DFT results

crystal  space group  case  method  result
Fe3Co2  R-3m  (0001) surface, 4.1 Å film  PBE  mean NN distance 2.304 Å; film thickness (nucleus to nucleus) 2.878 Å; shortest interatomic distance 2.263 Å
Ga6Te3Se2S  -  sheet  PBE  mean NN distance 2.503 Å; thickness between the outermost atoms 5.204 Å; unit-cell edge length a 3.962 Å; b 23.11 Å; mean nearest-neighbour (NN) distance of selenium for a coordination number of 3 2.524 Å; mean nearest-neighbour (NN) distance of sulfur for a coordination number of 3 2.412 Å
cubic ZrB₁₂(001) surface  #225  11.1-Å-thick slab  PBEsol  mean NN distance 1.745 Å; film thickness (nucleus to nucleus) 9.721 Å; shortest interatomic distance 1.639 Å
ScIn2Cu3O6  C2/m  (010) surface, 4.9 Å film  r²SCAN  mean NN distance 1.874 Å; film thickness (nucleus to nucleus) 3.115 Å; shortest interatomic distance 1.787 Å